We ran transition-state theory on optB88-vdW//r2SCAN+rVV10 (no better than guessing on published processes) on the initial uptake of bis(cyclopentadienyl)dihydridomolybdenum with no inhibitor on (2×1)-reconstructed Si(100) with each dimer atom capped by a single H compared with amorphous SiO2 bearing 4.1 OH/nm² (precursor at 10 Pa) (remark: r2SCAN+rVV10 missed its lab check on sticking probabilities; first steps on ideal surfaces, not a film's selectivity; one patch of a glass that a learned potential made; the limits are for a further step that takes 1 s or no time; the slab has a lower form; this approach missed its lab check on selectivity; uptake on H-terminated Si is rough; uptake on SiO2 may be too high) and found that its lower limit of log10 of the uptake rate on H-terminated Si over that on SiO2 (150 °C) is -15.1, its lower limit of log10 of the uptake rate on H-terminated Si over that on SiO2 (250 °C) is -11.9, its upper limit of log10 of the uptake rate on H-terminated Si over that on SiO2 (150 °C) is -12.2 and its upper limit of log10 of the uptake rate on H-terminated Si over that on SiO2 (250 °C) is -9.9.